Calculated properties

1. bare RuAl(110), ordered monolayer of the phosphonic acid C6H6F9O3P (R-PO(OH)2 → RPO3H* + ½ H2, R = 1H,1H,2H,2H-perfluorohexyl), 2.28 molecules per nm², 2 per cell: rev-vdW-DF2 (remark: not checked against measurements; r2SCAN+rVV10's magnetism here may be an artefact) reaction energy per molecule relative to the uncoated surface and gas-phase molecules (negative = favorable) -2.32 eV, area-normalized reaction energy with respect to the uncoated substrate and the vapor (negative values favorable) -5.3 eV/nm², bare-substrate work function 4.95 eV
2. pristine (10-10) face of GaN, ordered monolayer of the alcohol C10H5F17O (R-OH → RO* + H*, R = 1H,1H,2H,2H-perfluorodecyl, H* on a surface anion), coverage 2.43 molecules nm⁻², 2 per surface cell: BEEF-vdW on rev-vdW-DF2 geometries (remark: not checked against measurements) reaction energy per molecule relative to the uncoated surface and gas-phase molecules (negative = favorable) -3.03 eV
3. adsorbate-free rutile-type TiO2(110), ordered monolayer of the thiol C2H6S (R-SH → RS* + H*, R = ethyl, H* on a surface anion), coverage 3.49 molecules nm⁻², 2 per surface cell: BEEF-vdW on rev-vdW-DF2 geometries (remark: not checked against measurements; sensitive to the slab's thickness; protons moved, so the layer isn't quite the equation's product) reaction energy per molecule relative to the uncoated surface and gas-phase molecules (negative = favorable) -0.61 eV
4. adsorbate-free Ta(110) surface, ordered monolayer of the carboxylic acid C12H24O2 (R-COOH → RCOO* + ½ H2, R = undecyl), coverage 3.72 molecules nm⁻², 2 per surface cell: r2SCAN+rVV10 on rev-vdW-DF2 geometries (remark: not checked against measurements; a carboxylate has bent over, and binds through its carbon too) reaction energy per molecule relative to the uncoated surface and gas-phase molecules (negative = favorable) -4.74 eV
5. hydroxylated m-ZrO2 (-111) facet with 4.5 bridging OH groups per nm², ordered monolayer of the silanetriol C18H40O3Si (O-H* + R-Si(OH)3 → O-Si(OH)2R* + H2O, R = octadecyl), coverage 2.25 molecules nm⁻², 1 per surface cell: r2SCAN+rVV10 on rev-vdW-DF2 geometries (remark: not checked against measurements; the silanes aren't cross-linked; protons moved, so the layer isn't quite the equation's product; includes a rearrangement of the surface) reaction energy per molecule relative to the uncoated surface and gas-phase molecules (negative = favorable) -2.96 eV
6. adsorbate-free Rh(111) surface, ordered monolayer of the thiol C2H6S (R-SH → RS* + ½ H2, R = ethyl), coverage 5.36 molecules nm⁻², 1 per surface cell: rev-vdW-DF2 (remark: not checked against measurements) reaction energy per molecule relative to the uncoated surface and gas-phase molecules (negative = favorable) -1.94 eV, area-normalized reaction energy with respect to the uncoated substrate and the vapor (negative values favorable) -10.4 eV/nm², bare-substrate work function 5.46 eV
7. bare wurtzite ZnO(10-10), ordered monolayer of the phosphonic acid C10H6F17O3P (R-PO(OH)2 → RPO3H* + H*, R = 1H,1H,2H,2H-perfluorodecyl, H* on a surface anion), coverage 1.99 molecules nm⁻², 1 per surface cell: r2SCAN+rVV10 on rev-vdW-DF2 geometries (remark: not checked against measurements) reaction energy per molecule relative to the uncoated surface and gas-phase molecules (negative = favorable) -4.26 eV
8. adsorbate-free Cu(110) surface, ordered monolayer of the phosphonic acid C18H39O3P (R-PO(OH)2 → RPO3H* + ½ H2, R = octadecyl), coverage 3.19 molecules nm⁻², 2 per surface cell: optB88-vdW on rev-vdW-DF2 geometries (remark: not checked against measurements; a thicker slab binds a little more weakly) reaction energy per molecule relative to the uncoated surface and gas-phase molecules (negative = favorable) -3.86 eV
9. adsorbate-free Ir(111) surface, ordered monolayer of the thiol C12H10S (R-SH → RS* + ½ H2, R = biphenyl-4-yl), coverage 5.24 molecules nm⁻², 2 per surface cell: BEEF-vdW on rev-vdW-DF2 geometries (remark: not checked against measurements; a thicker slab probably binds a little more strongly) reaction energy per molecule relative to the uncoated surface and gas-phase molecules (negative = favorable) -1.05 eV
10. adsorbate-free Al(111) surface, ordered monolayer of the thiol C8H18S (R-SH → RS* + ½ H2, R = octyl), coverage 4.84 molecules nm⁻², 1 per surface cell: rev-vdW-DF2 (remark: not checked against measurements; a thicker slab binds a little more weakly) reaction energy per molecule relative to the uncoated surface and gas-phase molecules (negative = favorable) -1.75 eV, area-normalized reaction energy with respect to the uncoated substrate and the vapor (negative values favorable) -8.4 eV/nm²
11. adsorbate-free Ru(10-10) surface, ordered monolayer of the amine C4H11N (R-NH2 → RNH2*, R = butyl), coverage 3.49 molecules nm⁻², 2 per surface cell: rev-vdW-DF2 (remark: not checked against measurements) reaction energy per molecule relative to the uncoated surface and gas-phase molecules (negative = favorable) -1.59 eV, area-normalized reaction energy with respect to the uncoated substrate and the vapor (negative values favorable) -5.6 eV/nm², bare-substrate work function 5.08 eV
12. adsorbate-free Pt(111) surface, ordered monolayer of the alkyne C12H5F17 (R-C≡CH → RCC* + ½ H2, R = 1H,1H,2H,2H-perfluorodecyl), coverage 2.5 molecules nm⁻², 1 per surface cell: BEEF-vdW on rev-vdW-DF2 geometries (remark: not checked against measurements) reaction energy per molecule relative to the uncoated surface and gas-phase molecules (negative = favorable) -1.68 eV, bare-substrate work function 5.92 eV
13. clean (0001) facet of α-phase Al2O3, ordered monolayer of the phosphonic acid C11H26NO3P (R-PO(OH)2 → RPO3H* + H*, R = 11-aminoundecyl, H* on a surface anion), coverage 2.56 molecules nm⁻², 1 per surface cell: rev-vdW-DF2 (remark: not checked against measurements; protons moved, so the layer isn't quite the equation's product; includes a rearrangement of the surface) reaction energy per molecule relative to the uncoated surface and gas-phase molecules (negative = favorable) -5.15 eV, area-normalized reaction energy with respect to the uncoated substrate and the vapor (negative values favorable) -13.2 eV/nm²
14. adsorbate-free Ni(111) surface, ordered monolayer of the carboxylic acid C12H24O3 (R-COOH → RCOO* + ½ H2, R = 11-hydroxyundecyl), coverage 4.81 molecules nm⁻², 1 per surface cell: optB88-vdW on rev-vdW-DF2 geometries (remark: not checked against measurements) reaction energy per molecule relative to the uncoated surface and gas-phase molecules (negative = favorable) -2.32 eV
15. pristine (110) face of NiAl, ordered monolayer of the thiol C8H18S (R-SH → RS* + ½ H2, R = octyl), coverage 4.33 molecules nm⁻², 1 per surface cell: BEEF-vdW on rev-vdW-DF2 geometries (remark: not checked against measurements) reaction energy per molecule relative to the uncoated surface and gas-phase molecules (negative = favorable) -1.21 eV, bare-substrate work function 4.93 eV
16. bare tetragonal SrTiO3(001), TiO2-ended, ordered monolayer of the thiol C10H5F17S (R-SH → RS* + H*, R = 1H,1H,2H,2H-perfluorodecyl, H* on a surface anion), coverage 3.3 molecules nm⁻², 1 per surface cell: r2SCAN+rVV10 on rev-vdW-DF2 geometries (remark: not checked against measurements) reaction energy per molecule relative to the uncoated surface and gas-phase molecules (negative = favorable) -1.99 eV